Computed values

Within r2SCAN, Al5C3N (P63/mmc) (at 300 K) is found to have an intragranular κ_lat along the a axis (grain size 100 nm) of 12 W m⁻¹ K⁻¹, an intragranular κ_lat along the b axis (grain size 100 nm) of 12 W m⁻¹ K⁻¹ and a κ_L ∥ c (within one 100 nm grain) of 8.9 W m⁻¹ K⁻¹.
ordered Sc2Se0.5S2.5 (C2/m, no. 12) (at 600 K) was studied in r2SCAN, where its intragranular κ_lat along the a axis (grain size 100 nm) equals 1.8 W m⁻¹ K⁻¹, its intragranular κ_lat along the b axis (grain size 100 nm) equals 3.4 W m⁻¹ K⁻¹ and its κ_L ∥ c (within one 100 nm grain) equals 1.2 W m⁻¹ K⁻¹.
CuSbO3F (P-1) (at 600 K) was studied in r2SCAN, where its intragranular κ_lat along the a axis (grain size 100 nm) equals 3.3 W m⁻¹ K⁻¹, its intragranular κ_lat along the b axis (grain size 100 nm) equals 2.6 W m⁻¹ K⁻¹ and its κ_L ∥ c (within one 100 nm grain) equals 3.2 W m⁻¹ K⁻¹.
Cr5 K1 S8 (C2/m, no. 12) (at 300 K) was studied in r2SCAN, where its intragranular κ_lat along the a axis (grain size 100 nm) equals 1.8 W m⁻¹ K⁻¹, its intragranular κ_lat along the b axis (grain size 100 nm) equals 6.5 W m⁻¹ K⁻¹ and its κ_L ∥ c (within one 100 nm grain) equals 1.4 W m⁻¹ K⁻¹.